According to rev-vdW-DF2//r2SCAN+rVV10, the reaction MoOCl4 → MoCl4* + O* on H-terminated Ru(0001) with one H atom in every fcc hollow (1.01 nm² cell) (remark: not checked against measurements) has an energy change from isolated reactants to adsorbed products, surface annealed of 0.35 eV.
At the r2SCAN+rVV10 level, the reaction C4H9S* → C4H8 + S* + H* at a full inhibitor layer of butanethiol (bound by BuSH → C4H9S* + H*; 0.8 per nm²) on clean a-HfO2 surface (1.19 nm² cell) (remark: one patch of a glass that a learned potential made) shows a newly formed H-O bond length in the product of 0.96 Å.